Computed values

## monoclinic RhBr₃ (rhodium bromide) (C2/m)
rVV10 results
calculated band gap: 0.97 eV